Computed values

## tetragonal VGe2 [I4/mmm, #139]
AM05 results
density of states within about 0.4 eV of the Fermi level: 0.484 states/eV per atom

## tetragonal CuRh2Mo [I4/mmm, #139]
SevenNet-l3i5 (machine-learned potential) results
volume: 14.1 Å³/atom